DFT results

Q: What does HSE06@PBE give for beta-TaNO(001) [P2_1/c] (t_film = 10.3 Å)?
A: The ionization potential is 7.66 eV.